DFT results

Compound & Symmetry & Theory & Average volume per atom [Å³/atom] \\
\hline
orthorhombic VRuRh$_5$Ir & No. 71 & DFT (r2SCAN) & 14 \\